Calculated properties

At the LC-ωPBE-D3(BJ)/SMD//B3LYP-D4 level, the wet-chemical oxidation by aqueous ClO⁻ of the Si-Si bond of Si(OH)F-Si on a Si(100)-like edge of a 10-atom Si cage cluster passivated with H (stepwise oxidative pathway, 1 M etchant, 3 added explicit waters) (remark: this method missed its lab check) shows a complexation free energy at 25 °C (reactant complex minus separated reactants) of 9.5 kJ mol⁻¹, a relative Gibbs energy of the intermediate adduct (25 °C, separated reactants taken as zero) of 11.3 kJ mol⁻¹, a Gibbs energy of the second transition state relative to the separated reactants (Si-O forms, Si-Si breaks and O-Cl breaks, 25 °C) of 38.2 kJ/mol and a product-complex free energy at 25 °C, referenced to the free reactants of -468.0 kJ mol⁻¹.

According to r²SCAN on r²SCAN+rVV10 geometries, a substrate-free Hf0.5Zr0.5O2 film 8 cation layers thick, cut parallel to the (100) plane of the tetragonal P42/nmc crystal (indexed with a = 3.6 Å, b = 3.6 Å, c = 5.2 Å, alternating Hf/Zr layers, coverage of 3 HF per 37 Å² surface cell on each side) (remark: not checked against measurements; the bare film is only metastable; it may have no barrier to the lower form; only metastable) has a reaction energy per HF taken up by the bare film (negative if exothermic) of -1.980 eV.

At the RPBE + transition-state theory with a kT/h prefactor level, an N dangling bond bonded to two Ga and one Al, close to the interface of Si3N4 on polar Al0.25Ga0.75N faces (1.0 Å into the Al0.25Ga0.75N from interface 2, the N face, (000-1), of Al0.25Ga0.75N against Si3N4, total charge 0, reaction: N-H → bare N + H on a nearby anion) (remark: one path at one site in one model; the bonds that change differ from those named; not checked against measurements) shows a base-10 logarithm of the zero-point-corrected forward rate in s⁻¹ at 125 °C of 7.9, a base-10 logarithm of the zero-point-corrected forward rate in s⁻¹ at 400 °C of 10.2, a decadic logarithm of the ZPVE-corrected rate constant of the reverse reaction in s⁻¹ at 125 °C of -2.0 and a decadic logarithm of the ZPVE-corrected rate constant of the reverse reaction in s⁻¹ at 400 °C of 4.3.

According to rev-vdW-DF2, an ordered monolayer of the carboxylic acid C12H24O3 (R-COOH → RCOO* + ½ H2, R = 11-hydroxyundecyl) on unmodified tantalum (110) (3.72 molecules/nm², 2 per cell) (remark: this kind of calculation missed its lab check; a carboxylate has bent over, and binds through its carbon too) has a monolayer thickness (top atom of the uncoated surface to top atom of the molecules, excluding H) of 11.6 Å.